[DFT (PBE)] ordered CdSe₀.₅Te₀.₅ (P3m1), (11-20) facet, slab thickness = 4.5 Å: surface energy = 0.15 J/m2
[DFT (PBEsol)] FeSi-type cobalt monosilicide, (001) facet, slab thickness = 4.4 Å (remark: doubtful: it includes the strain energy of another functional's geometry): surface energy = 2.38 J/m2
[DFT (PBEsol)] ordered In₀.₅Al₀.₅As₀.₅Sb₀.₅ (P3m1), (11-20) facet, slab thickness = 6.5 Å: surface energy = 0.55 J/m2
[r2SCAN meta-GGA] CoPd (C2/m), (001) facet, slab thickness = 8.7 Å (remark: doubtful: it includes the strain energy of another functional's geometry): surface energy = 1.72 J/m2